Simulation summary

NaCuS in Cmcm, orthorhombic by r²SCAN -> atomic volume 17.6 A^3/atom
CuAgGaAlTe4 in C2, monoclinic by GGA-PBEsol -> atomic volume 28.3 A^3/atom
BaSrBi4S12 in C2/m, monoclinic by GGA-PBEsol -> atomic volume 28.1 A^3/atom
Mo2PtSe6 in C2/m by rev-vdW-DF2 -> atomic volume 21.6 A^3/atom